{"formula": "monoclinic Zn₂Al₃", "sg": "C2/m", "case": "substitutional mercury impurity at the zinc site, 1 out of 14", "xc": "revPBE", "remark": "doubtful: it includes the strain energy of another functional's geometry", "substitution energy E_sub [eV]": -0.23}
{"formula": "ThCr2Si2-type BaRu₂As₂", "case": "substitutional phosphorus impurity at the arsenic site, 1 out of 10", "xc": "DFT (PBE)", "substitution energy E_sub [eV]": -0.68}
{"formula": "monoclinic Sn₄Ge₂Se₃Te₃", "sg": "Pm", "case": "substitutional gold impurity at the germanium site (next to 1 Se and 5 Te), 1 out of 4", "xc": "PET-OMat-S (machine-learned potential)", "substitution energy E_sub [eV]": 0.36}
{"formula": "rhombohedral Si₇C", "sg": "R3", "case": "substitutional aluminum impurity at the carbon site, 1 out of 4", "xc": "RPBE", "remark": "doubtful: it includes the strain energy of another functional's geometry", "substitution energy E_sub [eV]": -0.38}